DFT results

According to r²SCAN, CuPSe (Pnma) has a Drude plasma frequency of 1.51 eV, a Fermi-surface rms average of vF of 3.13 ×10⁵ m/s, a ρλ of 74.2 ×10⁻¹⁶ Ω m², a minimum plasma frequency of 1.16 eV, a maximum plasma energy ħω_p of 2.02 eV and a ρ × λ (best axis) of 46.7 ×10⁻¹⁶ Ω m².
At the r²SCAN level, IrYb₂Ge₂ (C2/m) shows a Drude plasma frequency of 2.63 eV, a Fermi-surface rms average of vF of 1.71 ×10⁵ m/s, a ρλ of 20.6 ×10⁻¹⁶ Ω m², a minimum plasma frequency of 1.36 eV, a maximum plasma energy ħω_p of 3.79 eV and a ρ × λ (best axis) of 11.6 ×10⁻¹⁶ Ω m².